DFT results

Crystal	Space group	Case	Theory	Remark	Result
Sr2HfMnO6	P4/mmm	starting symmetry: Pmmm	PBEsol	-	net moment 0.3 μB per atom
Zn2InAlO5	P63/mmc	-	MACE-MPA-0 (machine-learned potential)	-	volume 12 Å³ per atom
MgZn	Fd-3m	-	PBE	-	density of states within about 0.2 eV of the Fermi level 0.350 states/eV per atom; mean Fermi velocity 12.21 10⁵ m/s
HfVTi2O8	Cmm2	-0.5% biaxial strain parallel to (100)	PBEsol	-	longest distance from Hf to its first shell of neighbours 2.067 Å; strain normal to the (100) plane 0.218 %
ReSSe	P-3m1	on the lattice of WSSe	optB88-vdW	-	density of states within about 0.2 eV of the Fermi level 0.866 states/eV per atom
PbPS3	-	sheet	HSE06	-	calculated band gap 2.8 eV
Cd6S3Se2Te	P31m	-3% [1-100] uniaxial strain	LDA	-	energy relative to the unstrained cell 3.746 meV/atom; uniaxial stress, positive in tension -1.488 GPa
Cu2Pt	Immm	-	AM05	doubtful: it includes the strain energy of another functional's geometry	energy of formation -0.1 eV per atom